Relaxed structures from a DFT study of Al on C's site next to N on C's site in C (Fd-3m)

They can include metastable forms and reference structures, such as a clean host or a free molecule. Learned potentials proposed many of the starting structures, and made any amorphous part.

A periodic cell (AlC254N, charge +1, net moment 1 μB), relaxed in r2SCAN:
256
Lattice="-7.1195 7.1195 7.1195 7.1195 -7.1195 7.1195 7.1195 7.1195 -7.1195" pbc="T T T"
C 5.335 7.116 -5.336
C 5.334 5.342 -3.562
C 9.042 5.19 -3.41
C 4.448 4.451 -2.671
C 4.439 8.015 -2.664
C 8.015 4.425 -2.644
C 6.198 6.25 -2.635
C 5.341 3.563 -1.782
C 3.557 5.343 -1.779
C 7.117 5.343 -1.766
C 3.553 8.903 -1.776
C 8.906 3.529 -1.749
C 5.312 7.122 -1.749
C 9.788 0.887 -0.887
C 4.452 2.674 -0.894
C 8.009 2.658 -0.878
C 9.792 4.445 -0.878
C 2.669 4.454 -0.893
C 6.229 4.451 -0.886
C 4.435 6.233 -0.875
C 2.666 8.008 -0.888
C 7.121 0 0
C 1.786 1.807 -0.027
C 5.346 1.785 -0.005
C 8.901 1.772 0.008
C 0.002 3.563 -0.001
C 3.564 3.568 -0.005
C 7.121 3.559 0.004
C 1.779 5.342 -0.001
C 5.337 5.343 0.004
C 3.551 7.12 0.008
C 1.776 8.894 -0.004
C 3.556 10.681 0.001
C 1.77 12.461 -0.009
C 0.005 14.231 -0.006
C 0.909 0.932 0.848
C 0.867 11.526 0.847
C 6.232 -0.888 0.89
C 9.788 -0.891 0.89
C 4.463 0.897 0.883
C 8.01 0.887 0.893
C 11.568 0.889 0.891
C -0.887 2.671 0.888
C 2.675 2.686 0.883
C 6.232 2.672 0.89
C 9.788 2.668 0.894
C 8.009 4.45 0.893
C 0.89 4.454 0.889
C 4.451 4.454 0.89
C -0.888 6.23 0.892
C 2.665 6.231 0.893
C 6.228 6.231 0.893
C 0.888 8.006 0.889
C 4.446 8.009 0.894
C 2.668 9.785 0.888
C -0.116 12.314 1.646
N 1.912 0.127 1.653
C 3.564 -1.772 1.784
C 7.12 -1.777 1.782
C 5.346 0.003 1.777
C 8.899 -0.001 1.781
C 0.005 1.786 1.788
C 3.586 1.809 1.773
C 7.121 1.78 1.78
C 10.677 1.781 1.783
C -1.78 3.561 1.784
C 1.781 3.568 1.778
C 5.346 3.567 1.779
C 8.899 3.56 1.782
C 0 5.341 1.781
C 3.559 5.342 1.78
C 7.119 5.341 1.782
C -1.781 7.118 1.78
C 1.777 7.118 1.781
C 5.339 7.12 1.782
C -0.004 8.892 1.776
C 3.56 8.895 1.782
C 1.775 10.664 1.775
C -0.921 11.535 2.65
C 6.23 -2.669 2.671
C 9.787 -2.669 2.669
Al 0.888 -0.877 2.658
C 4.456 -0.888 2.669
C 8.009 -0.89 2.67
C 11.565 -0.89 2.67
C -0.918 0.92 2.688
C 2.71 0.935 2.65
C 6.232 0.891 2.669
C 9.788 0.89 2.671
C 0.89 2.68 2.67
C 4.462 2.684 2.668
C 8.009 2.67 2.67
C -0.891 4.453 2.671
C 2.67 4.454 2.669
C 6.232 4.453 2.669
C -2.67 6.23 2.67
C 0.889 6.23 2.67
C 4.449 6.23 2.67
C -0.891 8.007 2.669
C 2.669 8.007 2.671
C 0.888 9.782 2.668
C 4.459 9.778 2.67
C 2.688 11.544 2.675
C 7.12 -3.559 3.56
C 5.344 -1.781 3.562
C 8.899 -1.778 3.559
C 3.564 -0.004 3.552
C 7.12 -0.002 3.557
C 10.676 0.002 3.562
C -1.805 1.807 3.565
C 1.77 1.79 3.558
C 5.342 1.782 3.556
C 8.898 1.78 3.559
C -0.003 3.567 3.563
C 3.56 3.565 3.557
C 7.119 3.56 3.557
C -1.781 5.342 3.559
C 1.778 5.342 3.559
C 5.339 5.34 3.558
C 0 7.118 3.559
C 3.559 7.118 3.56
C -1.782 8.896 3.557
C 1.78 8.893 3.561
C 3.586 10.65 3.568
C -0.002 10.666 3.556
C -0.116 0.134 3.706
C 9.789 -4.446 4.445
C 8.009 -2.666 4.446
C 6.23 -0.89 4.449
C 9.787 -0.889 4.45
C 4.449 0.893 4.447
C 8.008 0.885 4.445
C 2.671 2.673 4.448
C 6.229 2.667 4.445
C 9.786 2.673 4.449
C 8.008 4.449 4.446
C -2.673 4.454 4.449
C 4.447 4.451 4.446
C -0.888 6.231 4.447
C 2.666 6.229 4.447
C 6.229 6.229 4.447
C -2.668 8.009 4.445
C 4.452 8.007 4.45
C -0.891 9.786 4.449
C 4.458 -2.674 4.455
C 2.689 -0.895 4.476
C 0.867 0.933 4.494
C -0.896 2.684 4.458
C 0.889 4.453 4.45
C 0.89 8.007 4.45
C 2.673 9.778 4.455
C 5.347 -3.564 5.345
C 8.9 -3.552 5.333
C 7.12 -1.779 5.339
C 5.34 -0.003 5.338
C 8.898 -0.001 5.338
C 3.556 1.779 5.338
C 7.119 1.769 5.328
C -1.784 3.568 5.344
C 1.776 3.564 5.341
C 5.335 3.556 5.331
C 8.895 3.558 5.336
C -3.559 5.343 5.335
C -0.001 5.342 5.34
C 3.552 5.339 5.332
C 7.116 5.336 5.333
C -1.774 7.121 5.332
C 1.779 7.118 5.34
C 5.34 7.116 5.338
C -3.556 8.905 5.331
C 0.001 8.896 5.341
C 3.564 8.891 5.345
C 3.586 -1.788 5.37
C 1.775 0.005 5.356
C -0.002 1.816 5.376
C 6.232 -6.227 6.228
C 4.451 -4.452 6.232
C 8.01 -4.436 6.216
C 6.232 -2.669 6.231
C 0.888 -0.888 6.238
C 4.459 -0.89 6.241
C 8.009 -0.89 6.229
C -0.897 0.898 6.244
C 2.668 0.892 6.235
C 6.228 0.886 6.225
C -2.673 2.673 6.232
C 0.886 2.688 6.248
C 4.446 2.668 6.227
C 8.005 2.652 6.211
C 6.223 4.442 6.216
C -4.449 4.452 6.227
C -0.89 4.455 6.233
C 2.667 4.45 6.227
C -2.657 6.232 6.215
C 0.89 6.23 6.23
C 4.437 6.227 6.217
C -4.444 8.016 6.214
C -0.887 8.009 6.227
C 5.343 -5.343 7.123
C 3.564 -3.565 7.129
C 1.78 -1.781 7.127
C 5.346 -1.781 7.127
C -0.004 0.004 7.127
C 3.56 -0.001 7.124
C 7.118 -0.002 7.118
C -1.785 1.785 7.128
C 1.776 1.784 7.126
C 5.335 1.772 7.115
C 7.118 3.523 7.084
C -0.001 3.571 7.13
C 3.553 3.556 7.116
C -1.778 5.344 7.118
C 1.778 5.341 7.12
C 5.315 5.335 7.092
C -3.533 7.127 7.09
C 3.558 7.117 7.119
C 4.452 -2.67 8.013
C 2.669 -0.89 8.012
C 0.888 0.892 8.013
C 4.446 0.886 8.01
C -0.892 2.675 8.014
C 2.666 2.669 8.011
C 6.223 2.656 8.001
C 4.439 4.444 8.004
C -2.671 4.453 8.007
C 0.889 4.455 8.014
C -4.41 6.25 7.965
C 6.201 6.212 7.979
C 3.559 -1.78 8.901
C 1.777 -0.001 8.901
C -0.001 1.782 8.902
C 3.551 1.772 8.899
C 5.312 3.529 8.897
C -1.78 3.562 8.903
C 1.778 3.561 8.901
C 3.556 5.338 8.898
C 4.437 -4.436 9.792
C 2.666 -2.667 9.79
C 0.889 -0.89 9.789
C -0.888 0.888 9.79
C 2.665 0.887 9.788
C 0.889 2.671 9.789
C 4.435 2.655 9.786
C 3.552 -3.552 10.68
C 1.778 -1.778 10.678
C 0 -0.001 10.678
C 3.559 0 10.677
C -1.774 1.773 10.681
C 1.779 1.781 10.677
C 3.557 3.559 10.677
C 2.67 -0.889 11.565
C 0.89 0.891 11.565
C -0.888 2.669 11.568
C 1.781 0.002 12.451
C 0.002 1.782 12.456
C 0.89 -0.89 13.339

A periodic cell (AlC254N), relaxed in r2SCAN:
256
Lattice="-7.1195 7.1195 7.1195 7.1195 -7.1195 7.1195 7.1195 7.1195 -7.1195" pbc="T T T"
C 6.229 6.227 -6.225
C 7.117 5.34 -5.336
C 5.339 7.119 -5.337
C 6.227 4.449 -4.448
C 4.449 6.229 -4.449
C 7.114 3.561 -3.557
C 5.338 5.339 -3.56
C 3.559 7.119 -3.561
C 2.672 2.669 -2.669
C 6.227 2.67 -2.669
C 4.448 4.445 -2.673
C 7.996 4.455 -2.662
C 6.225 6.232 -2.669
C 4.448 8.009 -2.671
C 9.751 2.693 -2.632
C 3.561 1.78 -1.779
C 7.115 1.782 -1.777
C 10.68 1.789 -1.773
C 1.782 3.557 -1.778
C 5.337 3.559 -1.779
C 3.559 5.33 -1.788
C 7.112 5.343 -1.775
C 5.337 7.117 -1.783
C 3.557 8.897 -1.783
C 8.867 3.559 -1.747
C 2.673 0.889 -0.887
C 6.228 0.893 -0.891
C 9.791 0.888 -0.889
C 0.901 2.668 -0.877
C 4.449 2.669 -0.889
C 7.992 2.674 -0.873
C 2.669 4.445 -0.892
C 6.225 4.45 -0.885
C 4.445 6.213 -0.906
C 2.663 8.002 -0.901
C 0.004 -0.005 0.008
C 3.561 0.002 0
C 7.122 0.006 -0.003
C 10.681 -0.001 0.004
C 1.785 1.779 0.007
C 5.338 1.78 0.001
C 8.898 1.783 0.003
C 0 3.557 0.004
C 3.559 3.557 0.001
C 7.109 3.559 0.011
C 1.775 5.332 -0.003
C 5.335 5.337 0
C 3.559 7.087 -0.03
C 1.753 8.899 -0.026
C 2.671 -0.89 0.893
C 6.235 -0.878 0.885
C 9.793 -0.887 0.891
C 0.892 0.889 0.895
C 4.45 0.891 0.891
C 8.012 0.893 0.89
C 11.569 0.889 0.894
C -0.891 2.669 0.894
C 2.672 2.668 0.894
C 6.224 2.67 0.895
C 9.788 2.671 0.893
C 0.886 4.445 0.891
C 4.448 4.447 0.891
C 8.006 4.449 0.895
C 2.662 6.216 0.884
C 6.23 6.229 0.894
C 0.877 8.002 0.885
C 4.425 7.973 0.853
C 2.639 9.766 0.861
C 0.889 11.567 0.893
C 3.435 8.76 1.656
C 3.562 -1.775 1.784
C 10.68 -1.78 1.781
C 7.15 -1.749 1.781
C 1.778 0.002 1.783
C 5.341 0.004 1.779
C 8.908 0.009 1.781
C -0.001 1.78 1.783
C 3.56 1.78 1.782
C 7.119 1.781 1.781
C 10.68 1.782 1.783
C -1.783 3.558 1.783
C 1.779 3.557 1.781
C 5.337 3.558 1.782
C 8.898 3.559 1.783
C -0.01 5.33 1.781
C 3.556 5.333 1.777
C 7.12 5.336 1.783
C -1.782 7.119 1.781
C 1.748 7.087 1.781
C 5.329 7.113 1.783
C -0.005 8.897 1.779
C -1.781 10.678 1.782
C 1.774 10.676 1.784
C 6.265 -2.633 2.647
C 2.631 7.973 2.647
C 9.791 -2.67 2.67
C 2.639 -2.64 2.694
C 0.875 -0.877 2.675
C 4.449 -0.886 2.671
C 8.025 -0.874 2.666
C -0.894 0.893 2.672
C 2.669 0.891 2.671
C 6.229 0.891 2.67
C 9.793 0.894 2.67
C -2.671 2.67 2.671
C 0.889 2.669 2.671
C 4.449 2.669 2.67
C 8.009 2.669 2.671
C -0.895 4.445 2.67
C 2.669 4.447 2.67
C 6.229 4.446 2.671
C -2.67 6.229 2.671
C 0.873 6.213 2.666
C 4.448 6.221 2.67
C -0.893 8.009 2.67
C -2.67 9.789 2.67
C 0.885 9.789 2.671
C 1.753 -1.754 3.561
C 5.338 -1.771 3.56
C 8.901 -1.78 3.557
C -0.008 0.007 3.56
C 3.557 0.004 3.563
C 7.121 0.004 3.558
C -1.782 1.781 3.56
C 1.78 1.781 3.56
C 5.337 1.78 3.559
C 8.899 1.78 3.56
C -3.56 3.558 3.56
C -0.001 3.559 3.559
C 3.561 3.558 3.558
C 7.119 3.558 3.56
C -1.781 5.339 3.56
C 1.778 5.337 3.557
C 5.34 5.333 3.562
C -3.559 7.119 3.56
C -0.005 7.117 3.558
C 3.561 7.113 3.551
C -1.782 8.901 3.559
C 1.77 8.9 3.56
C -3.559 10.677 3.558
C 3.435 -3.436 3.699
C 6.228 -0.888 4.449
C 9.788 -0.894 4.447
C 8.006 0.89 4.447
C -0.89 2.67 4.449
C 2.673 2.67 4.446
C 6.225 2.668 4.447
C 9.788 2.669 4.449
C -2.67 4.449 4.449
C 0.893 4.45 4.447
C -0.891 6.232 4.447
C -2.669 8.013 4.447
C 0.886 8.01 4.449
C 6.266 -4.469 4.488
C 8.009 -2.673 4.452
C 4.425 -2.632 4.487
C 2.663 -0.878 4.457
C 0.887 0.893 4.45
C 4.448 0.891 4.451
C 4.45 4.446 4.451
C 8.011 4.445 4.451
C -4.447 6.227 4.451
C 2.672 6.229 4.452
C 6.234 6.215 4.456
C 4.467 7.972 4.488
C 5.329 -3.562 5.346
C 7.116 -1.782 5.338
C 1.776 0.006 5.344
C 5.337 0.004 5.343
C 8.895 -0.004 5.334
C 0.002 1.782 5.336
C 3.559 1.781 5.341
C 7.111 1.78 5.333
C -1.779 3.561 5.336
C 1.789 3.559 5.331
C 5.339 3.558 5.34
C 8.898 3.557 5.338
C -3.558 5.34 5.338
C 0.003 5.343 5.334
C 3.562 5.336 5.341
C 7.123 5.332 5.345
C -5.333 7.115 5.345
C -1.781 7.127 5.333
C 1.781 7.122 5.338
C 7.144 -5.345 5.366
C 3.559 -1.749 5.372
C 5.344 7.093 5.366
C 6.234 -6.236 6.244
C 4.448 -4.45 6.238
C 2.662 -2.663 6.244
C 6.23 -2.673 6.231
C 0.886 -0.887 6.234
C 4.445 -0.874 6.247
C 8.006 -0.894 6.227
C -0.892 0.891 6.228
C 2.669 0.893 6.234
C 6.225 0.89 6.228
C -2.67 2.669 6.226
C 0.905 2.674 6.214
C 4.449 2.669 6.231
C 7.995 2.665 6.217
C -4.448 4.447 6.23
C 2.673 4.449 6.228
C 6.229 4.445 6.233
C -0.884 4.455 6.218
C -6.226 6.225 6.234
C -2.667 6.243 6.217
C 0.892 6.232 6.227
C 4.451 6.217 6.243
C 5.34 -5.341 7.127
C 3.556 -3.557 7.126
C 1.775 -1.776 7.128
C 5.335 -1.78 7.123
C -0.003 0.002 7.122
C 3.559 0.009 7.13
C 7.112 -0.004 7.117
C -1.781 1.78 7.111
C 1.782 1.783 7.12
C 5.338 1.78 7.121
C -3.558 3.556 7.115
C 0.031 3.559 7.089
C 3.561 3.559 7.12
C 7.117 3.557 7.119
C -5.337 5.336 7.124
C 1.787 5.343 7.117
C 5.34 5.333 7.127
C -1.781 5.366 7.094
C 4.448 -2.67 8.013
C 2.669 -0.887 8.015
C 6.225 -0.894 8.01
C 0.889 0.888 8.013
C 4.448 0.894 8.015
C -0.854 2.693 7.973
C 2.671 2.671 8.01
C 6.227 2.669 8.01
C 4.45 4.447 8.013
C -2.648 4.479 7.98
C 0.903 4.457 8.003
C -1.642 3.684 8.776
C 3.559 -1.78 8.902
C 1.782 -0.001 8.903
C 0.005 1.789 8.902
C 3.561 1.782 8.902
C 1.785 3.563 8.897
C 2.672 -2.673 9.791
C 0.901 -0.903 9.792
C -0.853 0.852 9.809
C 2.672 0.889 9.791
Al -2.671 2.67 9.79
C 0.897 2.67 9.79
C 1.785 -1.787 10.681
C 0.025 -0.026 10.685
C 1.786 1.778 10.682
C 0.005 3.557 10.671
N -1.653 1.652 10.807
C 0.903 0.884 11.576

A periodic cell (AlC254N, charge -1, net moment 1 μB), relaxed in r2SCAN:
256
Lattice="-7.1195 7.1195 7.1195 7.1195 -7.1195 7.1195 7.1195 7.1195 -7.1195" pbc="T T T"
C 6.229 8.005 -4.453
C 9.803 4.427 -4.41
C 7.897 6.09 -4.324
C 5.33 5.335 -3.556
C 3.558 7.12 -3.56
C 5.34 8.896 -3.562
C 10.677 3.534 -3.529
C 8.88 5.296 -3.51
C 7.097 7.095 -3.533
C 4.444 4.449 -2.67
C 2.669 6.232 -2.67
C 4.447 8.009 -2.668
C 9.788 2.651 -2.65
C 8.01 4.417 -2.632
C 6.206 6.23 -2.645
C 8.894 3.538 -1.756
C 5.336 3.557 -1.779
C 3.556 5.341 -1.779
C 7.113 5.331 -1.766
C 1.781 7.121 -1.779
C 5.326 7.116 -1.767
C 3.559 8.9 -1.781
C 4.443 2.669 -0.894
C 8.007 2.657 -0.878
C 11.563 2.668 -0.887
C 6.224 4.445 -0.884
C 9.787 4.444 -0.881
C 2.668 4.453 -0.893
C 0.896 6.231 -0.884
C 4.441 6.231 -0.883
C 8.006 6.227 -0.884
C 2.67 8.012 -0.889
C 6.226 8.009 -0.888
C 0.894 9.79 -0.894
C 2.667 11.548 -0.933
C 10.676 -0.003 0.002
C 1.757 1.813 -0.04
C 5.329 1.769 -0.004
C 8.895 1.771 0.007
C 12.448 1.783 -0.005
C 3.557 3.56 -0.001
C 7.114 3.552 0.004
C 10.675 3.559 0.004
C 1.782 5.342 0.002
C 5.335 5.339 0.003
C 8.896 5.337 0.003
C 0.007 7.122 0.007
C 3.555 7.12 0.003
C 7.117 7.119 0.001
C 1.782 8.902 0.001
C 0.01 10.688 -0.003
C 0.775 1.004 0.768
C 6.225 -0.892 0.891
C 9.787 -0.89 0.891
C 13.344 -0.888 0.888
C 4.434 0.873 0.888
C 8.006 0.885 0.892
C 11.566 0.889 0.889
C 2.667 2.674 0.888
C 6.225 2.665 0.891
C 9.786 2.666 0.892
C 8.006 4.447 0.891
C 0.89 4.452 0.889
C 4.449 4.451 0.89
C -0.887 6.231 0.892
C 2.668 6.231 0.891
C 6.227 6.23 0.889
C 0.894 8.012 0.892
C 4.447 8.01 0.89
C -0.886 9.793 0.891
C 2.671 9.793 0.891
C 0.906 11.584 0.888
C 7.118 -1.78 1.781
C 10.677 -1.778 1.779
Al 1.833 -0.054 1.757
C 5.331 -0.012 1.783
C 8.897 -0.001 1.78
C 12.457 -0.001 1.779
C -0.027 1.806 1.755
C 3.59 1.806 1.8
C 7.115 1.775 1.78
C 10.677 1.777 1.779
C 1.78 3.56 1.779
C 5.351 3.571 1.781
C 8.897 3.557 1.778
C 0.001 5.34 1.779
C 3.557 5.34 1.779
C 7.12 5.342 1.777
C -1.778 7.121 1.778
C 1.78 7.12 1.78
C 5.336 7.12 1.777
C 0.004 8.902 1.78
C 3.559 8.899 1.781
C 1.791 10.687 1.783
C -0.028 12.428 1.8
C 3.691 -1.913 1.949
C 6.237 -2.672 2.676
C 9.788 -2.666 2.665
C 4.472 -0.905 2.709
C 8.009 -0.888 2.669
C 11.566 -0.891 2.67
C 6.227 0.887 2.672
C 9.788 0.887 2.668
C 0.893 2.67 2.666
C 4.477 2.694 2.666
C 8.007 2.667 2.667
C 11.567 2.669 2.666
C 9.787 4.448 2.664
C -0.89 4.451 2.666
C 2.67 4.451 2.67
C 6.234 4.456 2.664
C 0.891 6.23 2.668
C 4.444 6.23 2.665
C -0.888 8.011 2.667
C 2.667 8.009 2.669
C 6.226 8.009 2.664
C 0.892 9.791 2.672
C 4.45 9.781 2.676
C -0.915 11.541 2.666
C 2.808 1.001 2.796
C 8.897 5.339 3.549
C 7.113 7.121 3.548
C 7.121 -3.557 3.557
C 5.364 -1.779 3.591
C 8.898 -1.774 3.555
C 3.602 0.019 3.61
C 7.121 -0.001 3.563
C 1.804 1.801 3.587
C 5.35 1.783 3.567
C 8.899 1.775 3.555
C 0.002 3.558 3.557
C 3.563 3.568 3.563
C 7.12 3.561 3.554
C 10.679 3.556 3.552
C -1.777 5.339 3.552
C 1.779 5.34 3.56
C 5.335 5.343 3.552
C 0.003 7.118 3.555
C 3.553 7.119 3.555
C -1.782 8.898 3.554
C 1.779 8.896 3.563
C 5.336 8.896 3.557
C -0.005 10.668 3.567
C 8.012 -2.66 4.443
C 8.011 0.89 4.45
C -0.889 2.667 4.448
C 9.788 2.663 4.438
C -2.667 4.446 4.436
C 8.006 4.448 4.436
C 4.45 4.454 4.45
C -0.884 6.23 4.438
C 2.667 6.229 4.449
C 6.217 6.231 4.433
C -2.67 8.012 4.436
C 0.888 8.007 4.45
C 4.439 8.005 4.443
C 4.453 -2.675 4.466
C 2.671 -0.892 4.467
C 6.247 -0.89 4.47
C 0.894 0.885 4.454
C 4.481 0.888 4.487
C 2.668 2.692 4.475
C 6.235 2.672 4.451
C 0.889 4.451 4.452
C -0.894 9.783 4.451
C 5.339 -3.56 5.346
C 8.896 -3.543 5.322
C 7.128 -1.775 5.347
C 1.78 -0.002 5.347
C 0.001 1.778 5.339
C 7.124 1.782 5.342
C 8.9 3.548 5.318
C -1.78 3.559 5.337
C 5.341 3.562 5.341
C -3.555 5.334 5.313
C -0.002 5.34 5.339
C 3.557 5.342 5.341
C 7.103 5.344 5.314
C -1.769 7.117 5.318
C 1.777 7.117 5.341
C 5.321 7.122 5.322
C -3.565 8.914 5.314
C -0.003 8.894 5.342
C 3.554 8.889 5.347
C 3.561 -1.782 5.351
C 5.36 0.004 5.363
C 3.567 1.785 5.354
C 1.782 3.572 5.352
C 8.009 -4.421 6.199
C 6.23 -2.665 6.232
C 4.454 -0.888 6.239
C 2.671 0.892 6.235
C 6.241 0.891 6.242
C -2.671 2.674 6.231
C 0.889 2.672 6.231
C 4.453 2.674 6.236
C -0.895 4.45 6.231
C 2.667 4.457 6.236
C 6.23 4.455 6.225
C -2.65 6.232 6.187
C 0.887 6.229 6.23
C 4.445 6.23 6.227
C 7.981 6.236 6.179
C -4.457 8.037 6.179
C -0.892 8.004 6.226
C 2.667 8.002 6.235
C 6.199 8.008 6.199
C -5.336 5.343 7.014
C -3.564 7.114 7.014
C 7.115 -3.549 7.115
C 5.339 -1.777 7.123
C 3.561 0.002 7.123
C -1.78 1.78 7.12
C 1.779 1.781 7.12
C 5.346 1.784 7.123
C -3.565 3.566 7.123
C -0.001 3.559 7.12
C 3.559 3.564 7.122
C -1.788 5.343 7.123
C 1.778 5.343 7.123
C 5.338 5.341 7.119
C -0.004 7.116 7.121
C 7.085 7.141 7.08
N -4.436 6.215 7.67
C 6.205 -4.426 8.011
C 4.442 -2.664 8.011
C 2.668 -0.889 8.01
C 0.89 0.889 8.008
C 4.451 0.892 8.01
C -0.883 2.661 8.011
C 2.668 2.671 8.008
C -2.661 4.44 8.039
C 4.447 4.449 8.01
C 0.888 4.451 8.009
C 5.326 -3.548 8.895
C 3.556 -1.777 8.896
C 1.778 0 8.895
C 0.002 1.776 8.896
C 3.556 1.778 8.897
C -1.764 3.543 8.9
C 5.327 3.547 8.901
C 1.778 3.562 8.896
C 0.888 -0.888 9.782
C 4.45 -0.889 9.784
C 2.667 0.891 9.782
C 0.89 2.672 9.784
C 4.442 2.664 9.784
C 3.559 0.001 10.668
C 1.777 1.785 10.667
C 3.555 3.563 10.671
C 2.667 -0.889 11.55
C 0.882 0.897 11.549
C -0.894 2.672 11.564
C 2.667 2.682 11.552
C 1.769 0.01 12.426
C -0.008 1.786 12.444
